Computed values

r²SCAN gives trigonal SnGe7C4 (space group P3m1) (+1% axial strain in the [11-20] direction) an average DOS within approximately ±0.4 eV of the Fermi level of 0.137 states/eV per atom, an energy relative to the unstrained structure of 0.814 meV atom⁻¹ and a stress along the uniaxial loading direction (positive for tension) of 1.724 GPa.
GGA-PBEsol gives tetragonal Sr4Sb2O (space group I4mm) (-1% axial strain in the [001] direction) (remark: without LO-TO splitting) an ω_max(Γ) of 294 cm⁻¹.
GGA-PBEsol predicts that Zr2RuSi2 (space group Immm) has a calculated bandgap of 0.00 eV.
HSE12s+SOC predicts that orthorhombic Ti2Ru2CN (space group Imm2) has a calculated bandgap of 0.00 eV.
r²SCAN predicts that Ga2NP (space group P-4m2) (remark: doubtful) has a static dielectric constant ε0 of 12.7.
WC gives rhombohedral As4Se3 (space group R-3m) (under an applied pressure of 1.5 GPa) a calculated bandgap of 0.00 eV.
GGA-PBEsol gives hexagonal Ba5SrB2P2O6 (space group P-6m2) a transverse wave speed cT in a polycrystalline solid of 2.532 km s⁻¹ and an elastic-constant Debye temperature TD of 303.3 K.
DFT-LDA gives rhombohedral InGa3AsBi3 (space group R3m) an average DOS within approximately ±0.2 eV of the Fermi level of 0.141 states/eV per atom.
GGA-PBEsol gives Ba2TaSnO6 (space group P4/mmm) a compression modulus of 131 GPa.
r²SCAN gives Ca2Zr3O8 (space group C2/m) a CBM effective mass of 1.10 m0.
SCAN+rVV10 gives hexagonal TiCoGe (space group P-6m2) a net magnetic moment μ of 0.25 Bohr magnetons per atom.
HISS gives tetragonal MgNb2Ni3 (space group P4/mmm) (lattice fixed to that of MgNb2Ir3) (remark: without LO-TO splitting) an ω_max(Γ) of 197 cm⁻¹.
r²SCAN gives Zn2HgTe3 (space group I212121) (remark: doubtful: the gap is so narrow that the bands may be crossed or inverted) a calculated bandgap of 0.09 eV.
PBE0 predicts that Cs2Li2MgZnS4 (space group C222) has a calculated bandgap of 4.77 eV.
GGA-PBEsol predicts that monoclinic Ag2ZnSiSe4 (space group Pc) has an elastic-constant Debye temperature TD of 214.1 K.
MACE-MPA-0 (machine-learned potential) gives tetragonal TaNbWMo (space group I4/mmm) (biaxially strained by -1.5% in the (001) plane, cell otherwise fixed) (remark: without LO-TO splitting) an ω_max(Γ) of 243 cm⁻¹.
GAM predicts that trigonal TiZrC (space group P3m1) has an E_f of -0.17 eV per atom.
HSEsol predicts that trigonal MgTiTeO6 (space group P312) (remark: without LO-TO splitting) has an ω_max(Γ) of 725 cm⁻¹.
PET-OMat-S (machine-learned potential) predicts that trigonal Sn2SiC (space group P3m1) (-1% axial strain in the [0001] direction) has a lowest optical phonon frequency at Γ (imaginary shown as negative) of 66.45 cm⁻¹.
PBEsol+U gives trigonal CdZn5S3Se3 (space group P3m1) a CBM effective mass of 0.14 m0.
MACE-MPA-0 (machine-learned potential) predicts that tetragonal La4Co2Zn2BC (space group I4/mmm) has a volume of 21.3 Å³ per atom.
GGA-PBEsol gives monoclinic HfO2 (biaxially strained by -1% in the (010) plane) an energy relative to the unstrained structure of 2.098 meV atom⁻¹ and a mean in-plane stress (negative in compression) of -2.704 GPa.
GGA-PBEsol gives rhombohedral Ba3La4O9 (space group R3) a calculated bandgap of 2.90 eV.
r²SCAN gives trigonal CoPdAg2In (space group P3m1) (remark: without LO-TO splitting) an ω_max(Γ) of 215 cm⁻¹.
r²SCAN predicts that monoclinic Sb4SSe5 (space group C2/m) has a ρ of 5.159 g/cm³, a mean distance to the closest neighbouring atom of 2.644 Å, a lattice parameter b of 4.055 Å, a c-axis lattice parameter of 7.951 Å, a ∠(a, c) of the conventional cell of 100.4 ° and an average of the 6 shortest interatomic distances from the Sb site of 2.915 Å.
r²SCAN gives orthorhombic MgZn3SSe3 (space group Pmm2) a ρ of 4.470 g/cm³, a mean distance to the closest neighbouring atom of 2.419 Å, a lattice parameter a of 3.999 Å, a lattice parameter b of 8.040 Å, a c-axis lattice parameter of 5.653 Å and an average of the 4 shortest interatomic distances from the Mg site of 2.539 Å.
r²SCAN predicts that orthorhombic Y2Mn2IrRuGe4 (space group C222) has a mean separation ⟨d⟩ between iridium and its 4 closest neighbors of 2.491 Å.
SevenNet-l3i5 (machine-learned potential) gives rhombohedral In4AlN2P3 (space group R3m) a modulus of rigidity (Hill average) of 29.41 GPa, a Young's modulus (Voigt–Reuss–Hill average) of 78.39 GPa, an elastic stiffness coefficient c11 of 119.4 GPa, an elastic stiffness coefficient c12 of 60.07 GPa, an elastic stiffness coefficient c13 of 47.84 GPa and an elastic stiffness coefficient c33 of 154.5 GPa.
r²SCAN gives monoclinic Cu2ZnGa2Se5 (space group Cm) a lowest optical phonon frequency at Γ (imaginary shown as negative) of 48.79 cm⁻¹.
GGA-PBEsol predicts that orthorhombic MoNiGe (space group Imma) has a compression modulus of 237 GPa.
DFT-LDA predicts that trigonal TiSiC2 (space group P3m1) has a calculated bandgap of 1.03 eV.
GGA-PBEsol predicts that YGa3N4 (space group I-42m) (on the lattice of InGa3N4) has a static dielectric constant ε0 of 11.6.